Within DFT (r2SCAN), cubic ScZr3O (Pm-3m) is found to have a shear modulus μ of 61.5 GPa, an elastic modulus of 158 GPa, a Poisson coefficient of 0.28, a D_calc of 5.90 g/cm3, an inverse volume compressibility of 120 GPa and a universal anisotropy of 0.23.
Within DFT (r2SCAN), monoclinic Bi6MgO7(PO4)2 (C2) is found to have a shear modulus μ of 28.3 GPa, an elastic modulus of 72.3 GPa, a Poisson coefficient of 0.28, a D_calc of 7.58 g/cm3, an inverse volume compressibility of 52.8 GPa and a universal anisotropy of 1.1.